DFT results

compound & space group & case & method & remark & result \\
\hline
In5N2P2As & R3m & +0.8% biaxial strain in the (0001) plane & PET-MAD-S 1.6 (machine-learned potential) & - & min. optical phonon freq. at Γ (imag. as negative) 34.54 1/cm \\
cubic Li4HF3 & Pm-3m & +2.25% shear strain between [110] and [001] & r²SCAN & - & mean nearest-neighbor separation 1.999 Å; minimum first-shell distance around Li 1.999 Å; longest Li–X distance (X = first-shell neighbor) 1.999 Å \\
tetragonal Cd4SSeTe2 & I-42m & - & r2SCAN+D3(BJ)-ATM & - & formation energy -0.6 eV atom⁻¹ \\
trigonal CaScCu2Pb2 & P-3m1 & - & vdW-DF3-opt2 & - & density of states within about 0.2 eV of the Fermi energy 0.469 states/eV per atom \\
monoclinic Hg4SSe2Te & C2/m & - & PET-OMAD-S (machine-learned potential) & - & formation energy -0.1 eV atom⁻¹ \\
tetragonal HfCuGa5 & P4/mmm & - & r2SCAN+rVV10 & - & formation energy -0.2 eV atom⁻¹ \\
ScAgCd2 & Fm-3m & - & r²SCAN & - & volume 20 Å3/atom \\
monoclinic PbGeSi & C2/m & - & GGA-PBEsol & - & volume 27 Å3/atom \\
NbRh & P4/mmm & - & PET-OMat-S (machine-learned potential) & without LO-TO splitting & highest phonon wavenumber at q = 0 (without LO–TO splitting) 207 1/cm \\
orthorhombic Ti3CN2 & Immm & - & r²SCAN & - & formation energy -1.7 eV atom⁻¹ \\
orthorhombic Sc2AsSe & Pmmn & - & r²SCAN & - & Debye temperature ΘD from the average sound velocity 413.9 K \\
tetragonal YTeI & P4/nmm & - & HSEsol & - & calculated Eg^dir 1.728 eV \\
cubic Ba2SrMg & F-43m & - & rMS-RPBEl & - & calculated bandgap 0.0 eV \\
rhombohedral In4C3 & R-3m & - & r²SCAN & - & volume 17 Å3/atom \\
AgSn2 & I4/mcm & - & r2SCAN-L & - & density of states within about 0.4 eV of the Fermi energy 0.419 states/eV per atom \\
tetragonal Li2SnGeS4 & I-42m & - & GGA-PBEsol & - & min. optical phonon freq. at Γ (imag. as negative) -66.08 1/cm; one-third of the trace of the high-frequency dielectric tensor 9.239; orientationally averaged refractive index in the long-wavelength limit 3.039 \\